First-principles data

Compound, Space group, Case, Method, Result
VSn3S4Te4, No. 156, -, BEEF-vdW, density of states within about 0.4 eV of the Fermi energy 0.526 states/eV per atom; spin polarisation in the vicinity of the Fermi level 28.09 %; max. atomic spin moment m_s 1.447 μ_B
Si7C3Ge4, No. 1, "Sn replacing Si (site 6 of 7), on 1 of 14 sublattice sites", DFT-PBEsol, density of states within about 0.4 eV of the Fermi energy 0.104 states/eV per atom
La5Sn3O, No. 69, "Cl replacing O, on 1 of 4 sublattice sites", DFT (r2SCAN), density of states within about 0.4 eV of the Fermi energy 0.826 states/eV per atom
CrB-type YSi, Cmcm, "La substituting for Y, 1 in 16", DFT (r2SCAN), density of states within about 0.4 eV of the Fermi energy 0.511 states/eV per atom
Zr2CoZn, No. 123, "neutral Zn-on-Co antisite, cell size N_atoms = 32", DFT-PBEsol, density of states within about 0.4 eV of the Fermi energy 0.752 states/eV per atom; spin polarisation in the vicinity of the Fermi level 3.30 %; M_tot per cell 1.398 μ_B; max. atomic spin moment m_s 0.983 μ_B
Fe2CoPd, P4/mmm, -, mBEEF, density of states within about 0.4 eV of the Fermi energy 0.580 states/eV per atom; spin polarisation in the vicinity of the Fermi level -58.08 %; max. atomic spin moment m_s 3.230 μ_B
rock-salt ScS, Fm-3m, -, WC, density of states within about 0.4 eV of the Fermi energy 0.535 states/eV per atom
delta-AuSn, P63/mmc, "Y substituting for Sn, 6.25% Y", revTPSS, density of states within about 0.4 eV of the Fermi energy 0.362 states/eV per atom
ZrPd6Zn, No. 123, -, DFT (r2SCAN), density of states within about 0.4 eV of the Fermi energy 0.578 states/eV per atom
L10 NiPt, No. 123, "Co replacing Ni, on 1 of 16 sublattice sites", DFT-PBEsol, density of states within about 0.4 eV of the Fermi energy 1.471 states/eV per atom; spin polarisation in the vicinity of the Fermi level -35.00 %; M_tot per cell 17.35 μ_B; max. atomic spin moment m_s 1.975 μ_B
La2Cu2Al3Ga3, No. 5, -, WC, density of states within about 0.4 eV of the Fermi energy 0.298 states/eV per atom
BaPtPdIn2, No. 129, "neutral native Ba interstitial, cell size N_atoms = 30", DFT (r2SCAN), density of states within about 0.4 eV of the Fermi energy 0.494 states/eV per atom
Li2NiCuO4, No. 10, "Pt replacing Ni, on 1 of 4 sublattice sites", DFT (LDA), density of states within about 0.4 eV of the Fermi energy 0.223 states/eV per atom
Ta6Nb2CN3, No. 10, "neutral Ta-site vacancy (site 3 of 3), cell size N_atoms = 24", hybrid DFT (HSE06), density of states within about 0.4 eV of the Fermi energy 0.332 states/eV per atom
Pd8In2Bi, No. 123, "neutral In-site vacancy, cell size N_atoms = 33", DFT-PBEsol, density of states within about 0.4 eV of the Fermi energy 0.669 states/eV per atom
TaV2Ni6Zn3, No. 65, -, DFT (r2SCAN), "density of states within about 0.4 eV of the Fermi energy 0.620 states/eV per atom; isotropic shear modulus μ (Hill approximation) 86.82 GPa; Young's modulus (Voigt–Reuss–Hill average) 226.5 GPa; energy of mixing ΔE_mix (reference states: VNi2Zn and TaNi2Zn, both in space group P4/mmm) -9.096 meV/atom; ν_H 0.305; longitudinal wave velocity of the polycrystalline aggregate 5.677 km s⁻¹"
MnPd12Au3, No. 123, "Co replacing Pd (site 5 of 5), on 1 of 24 sublattice sites", DFT-PBEsol, density of states within about 0.4 eV of the Fermi energy 1.161 states/eV per atom; spin polarisation in the vicinity of the Fermi level -8.29 %; max. atomic spin moment m_s 3.903 μ_B
PdNiTe, No. 62, -, hybrid DFT (HSE06), density of states within about 0.4 eV of the Fermi energy 0.364 states/eV per atom
B2 CoAl, No. 221, "Hf replacing Al, doped with 12.5% hafnium", PBEsol+SOC, density of states within about 0.4 eV of the Fermi energy 0.551 states/eV per atom; max. atomic spin moment m_s 0.153 μ_B; maximum absolute m_orb over all atomic sites 0.005 μ_B
Ti5Mo5Ge3Si3, No. 8, "Zr replacing Ti (next to 2 Ge, 2 Mo, 3 Si and 4 Ti), on 1 of 10 sublattice sites", HSE12s, density of states within about 0.4 eV of the Fermi energy 0.407 states/eV per atom
PtAg4, R-3m, "Au substituting for Ag (next to 12 Ag), 1 in 28", TM, density of states within about 0.4 eV of the Fermi energy 0.334 states/eV per atom
LaNi2Al3, No. 191, "Sr replacing La, on 1 of 9 sublattice sites", r2SCAN+SOC, density of states within about 0.4 eV of the Fermi energy 0.627 states/eV per atom
Hf2Bi3Sb3, Cm, -, DFT (LDA), "density of states within about 0.4 eV of the Fermi energy 0.498 states/eV per atom; energy of mixing ΔE_mix (reference states: HfBi3 and HfSb3, both in space group Cmcm) 9.196 meV/atom"
AgAl5, No. 164, "Pb replacing Al (site 1 of 3), on 1 of 20 sublattice sites", DFT (LDA), density of states within about 0.4 eV of the Fermi energy 0.384 states/eV per atom